First-principles data

| formula | space group | system | method | remark | result |
|---|---|---|---|---|---|
| Zr₂TiSe₆ | - | nanosheet | r²SCAN | - | length of lattice vector a 6.472 angstrom; thickness d from the bottommost to the topmost atom 3.085 angstrom |
| TiMo₂Al₂ | No. 127 | - | rev-vdW-DF2 | doubtful: it includes the strain energy of another functional's geometry | ΔHf -0.20 eV atom⁻¹ |
| La4Zn2O | I4/mmm | (001) surface, 21.8 Å film | HSE12 | doubtful: it includes the strain energy of another functional's geometry | E_surf 0.76 J m⁻² |
| La₂Au₂Al | No. 127 | - | vdW-DF3-opt1 | - | N(E) within ~0.2 eV of EF 0.719 states/eV per atom |
| Nb₂W (0 0 1) | No. 139 | film 4.9 angstroms in thickness | PBEsol+DMFT | - | largest persistent d-electron local moment in the paramagnet 0.169 μ_B; largest instantaneous d-electron local moment 1.773 μ_B; quasi-particle mass in units of the bare band mass 1.132 |
| MgMn₂O₈ | No. 164 | nanosheet, 2 ML | LDA+U | - | calculated Eg^dir 1.839 eV |
| Hf₂ZrSn₂S₁₀ | No. 8 | nanosheet, 1 ML | HSE06+D3(BJ) | - | calculated Eg^dir 2.152 eV; mh* (harmonic average over directions) 0.406 m_0 |
| In4AlAs5 | I-4 | (100) surface, 14.2 Å film | N12-SX | - | electron affinity χ 3.31 eV |
| SrPt₃Si₂ | No. 191 | - | PET-OMAD-S (machine-learned potential) | - | bulk elastic modulus 145 GPa |
| IrCu (1 0 0) | No. 129 | film 10.8 angstroms in thickness | r²SCAN | - | E_surf 2.57 J m⁻² |
| V2Se | P4/nmm | sheet, 1 layer | rVV10 | - | ΔHf -0.33 eV atom⁻¹ |
| ZrCoGa₂ | No. 63 | - | r²SCAN-L | - | N(E) within ~0.2 eV of EF 0.504 states/eV per atom |
| Ti₆Ir₇Al₁₆ | No. 225 | neutral Ir vacancy (V_Ir) (site 1 of 2), 29-atom supercell | r²SCAN+rVV10 | - | N(E) within ~0.4 eV of EF 0.441 states/eV per atom |
| Ga3Al2N2P3 | Cm | neutral Ga vacancy (site 1 of 3), 30-atom cell | r²SCAN | doubtful: the result may have an error that comes from the set-up or the analysis | mean outward displacement of first-shell atoms from the defect site 0.181 angstrom |
| WIr₂Ga (1 1 0) | No. 123 | film 8.0 angstroms in thickness | r²SCAN | - | N(E) within ~0.2 eV of EF 0.646 states/eV per atom |
| Sc₄Ru₃Ga (101̄0) | No. 166 | film 3.9 angstroms in thickness | HSE | - | N(E) within ~0.2 eV of EF 0.412 states/eV per atom |
| TaO₂ (0 0 1) | No. 14 | film 5.1 angstroms in thickness | r²SCAN+rVV10 | - | E_vac − E_VBM 4.88 eV |
| Na₂CdTiO₄ (1 0 0) | No. 82 | film 12.7 angstroms in thickness | LDA | - | electron affinity χ 4.00 eV |
| V₂Ru | - | (0001)-cut slab, t_film ≈ 13 Å, surface ∥ parent {111}_cubic, outermost V → Ta | GGA-PBEsol | - | E_vac − EF 3.59 eV |
| MnRuCoGa (1 1 0) | No. 216 | film 4.1 angstroms in thickness | GGA-PBEsol | - | net spin moment 0.58 Bohr magnetons per atom |
| LaCuPdSb2 | Cmme | Bi substituting for Sb (4-fold site), 1 in 12 | HISS | - | N(E) within ~0.4 eV of EF 0.280 states/eV per atom |
| Ga₄AlBN₄Bi₂ | No. 8 | - | HSE | - | N(E) within ~0.4 eV of EF 0.151 states/eV per atom |
| Ti₂CAs | No. 166 | - | r²SCAN | - | length of lattice vector a 3.239 angstrom; unit-cell parameter c 17.69 angstrom; density 5.661 g/cm^3; average nearest-neighbor distance 2.291 angstrom; shortest interatomic distance d_min 2.184 angstrom |
| Mo₂C (101̄0) | No. 162 | film 13.5 angstroms in thickness | GGA-PBEsol | - | N(E) within ~0.2 eV of EF 0.734 states/eV per atom |
| Cu9Al2In | Immm | - | r²SCAN | - | bulk elastic modulus 142 GPa |
| triclinic La₂W₂O₉ | - | Gd substitutional on La (Gd_La) (site 1 of 2), 1 in every 4 substituted | PBEsol+U | - | M_tot per cell 7 μ_B; maximum spin magnetic moment on a single atom 6.851 μ_B |
| BaPt4In6 | I-42m | - | GGA-PBEsol | - | ΔHf -0.57 eV atom⁻¹ |
| La₆AgGa | No. 12 | Pt substitutional on Ag (Pt_Ag), 1 in every 4 substituted | OFR2 | - | N(E) within ~0.4 eV of EF 1.175 states/eV per atom |
| ScNbPt₂Sn₂ (1 0 0) | No. 31 | film 8.8 angstroms in thickness | HSEsol | - | E_vac − E_VBM 4.30 eV |
| YSc₂In₃N₆ | No. 8 | neutral Sc vacancy (V_Sc) (site 1 of 2), 24-atom simulation cell, with respect to the elemental phases | TPSS | doubtful: it includes the strain energy of another functional's geometry | E_form 9.07 eV |
| Ti₄SnTe₈ | No. 119 | neutral Ti-on-Te antisite defect (Ti_Te) (3-fold site), 26-atom supercell | HSE03 | - | M_tot per cell 10.25 μ_B; maximum spin magnetic moment on a single atom 1.754 μ_B |
| LuH₃ | No. 165 | Ca substitutional on Lu (Ca_Lu), 1 in every 6 substituted | BEEF-vdW | - | substitution energy 1.69 eV |